* monoclinic LaYTa2O8 (space group P2, No. 3): HSE06@PBE computed min. direct gap 6.079 eV
* Ge4SSe3 (space group Pmc21): r2SCAN computed min. direct gap 1.183 eV
* zinc-blende GaN (space group F-43m): HSE06+D3(BJ) computed min. direct gap 2.789 eV; vs experiment: band gap = 3.3 eV (zincblende, 0 K, direct)
* Si2GeN4 (space group P1), -0.5% uniaxial strain along [010]: HSE06@PBE computed min. direct gap 5.343 eV
* trigonal Cd4Zn2SeS5 (space group P3m1, No. 156): GLLB-SC computed min. direct gap 1.755 eV
* monoclinic LaAlTa2S8 (space group Cm, No. 8), (001)-plane biaxial strain: -3%, cell clamped out of plane: HSE06@PBE computed min. direct gap 1.863 eV
* HfSe2, 2D form: PBEsol computed min. direct gap 1.388 eV
* Ga2InN3 (space group P-3m1): PBE computed min. direct gap 1.349 eV